First-principles data

compound	symmetry	case	functional	remark	specific surface energy [J m⁻²]
K3SbTe3Se	R3m	(10-11) surface	r2SCAN+rVV10	-	0.33
TiTa2Co9	P4/mmm, no. 123	(100) face	r2SCAN meta-GGA	-	2.65
V8GaC4	C2/m, no. 12	(40-1) face	r2SCAN meta-GGA	-	2.63
NaCoMn2S4	Pmn21, no. 31	(100) face	r2SCAN meta-GGA	-	0.48
GeV2S4	Fd-3m	(210) surface	r2SCAN meta-GGA	-	0.70
GaSnSe2	P3m1	(0001) surface	r2SCAN+rVV10	-	0.12
TcAs4	P-1, no. 2	(10-1) face	r2SCAN meta-GGA	-	0.78
TiNb3B8	P6/mmm, no. 191	(30-31) face	r2SCAN meta-GGA	-	2.74
MnAl4N5	I-4, no. 82	(312) face	r2SCAN meta-GGA	-	2.07
Zn5Fe5GaGeS16	P1	(100) surface	r2SCAN meta-GGA	may be polar	0.54
K18VAs5S24	P-4, no. 81	(001) face	r2SCAN meta-GGA	-	0.30
WCoBe	Imma	(112) surface	r2SCAN meta-GGA	-	3.34
La5Ta2O12	C2/m	(11-2) surface	r2SCAN meta-GGA	-	0.73
CoNiAs	Amm2, no. 38	(111) face	r2SCAN meta-GGA	-	1.19
Rb3K11(Se3)(PO4)4	P1, no. 1	(120) face	r2SCAN meta-GGA	perhaps lowered by a distortion	0.38
RuTaO5	Pbam	(110) surface	r2SCAN meta-GGA	-	0.95
MoMn2Co3B3	Pmma	(311) surface	r2SCAN meta-GGA	-	2.74
Fe4NiPd3	I4/mmm, no. 139	(112) face	r2SCAN meta-GGA	-	2.05
KFeO2	Pna21, no. 33	(011) face	r2SCAN+U	may be polar	0.98
NdFeO3	Pnma, no. 62	(112) face	r2SCAN+U	-	1.28
PCl5	P4/nmm	(001) surface	r2SCAN+rVV10	-	0.17
Ta2B2C	P-6m2	(10-12) surface	r2SCAN meta-GGA	-	3.28
Nb6Mn6Zn2GeSi3	P-6, no. 174	(10-11) face	r2SCAN meta-GGA	-	2.09
Na2HgSn	Cmcm, no. 63	(001) face	r2SCAN meta-GGA	-	0.46
Ag2HgZnCl4	I-42m, no. 121	(103) face	r2SCAN meta-GGA	perhaps lowered by a distortion	0.05
ZrTc	Pm-3m	(211) surface	r2SCAN meta-GGA	-	2.54
VSiO3	R-3, no. 148	(10-11) face	r2SCAN meta-GGA	-	1.86
HgCdO2	C2/m, no. 12	(100) face	r2SCAN+rVV10	-	0.75
LiAlW2N4	P-3m1, no. 164	(0001) face	r2SCAN meta-GGA	may be polar	2.20
CsBO2	I4/mcm	(101) surface	r2SCAN meta-GGA	-	0.22
Cu3Sc5S4	R-3m, no. 166	(01-18) face	r2SCAN meta-GGA	-	0.70
AgCuCdGeSe4	I-4, no. 82	(101) face	r2SCAN+rVV10	-	0.56